Simulation summary

| Crystal | Space group | Theory | Highest principal refractive index at 532 nm |
|---|---|---|---|
| Ruddlesden–Popper Ba3Zr2O7 | - | r2SCAN with the gap of HSE06, with independent particles | 2.07 |
| zinc-blende GaN | F-43m | r2SCAN with the gap of HSE06, with independent particles | 2.34 |
| Na2LiCa3Mg3Sb2AsTe3 | P31m | r2SCAN with the gap of HSE06, with independent particles | 3.20 |
| Pb4TiGe3O12 | R3m | r2SCAN with the gap of HSE06, with independent particles | 2.79 |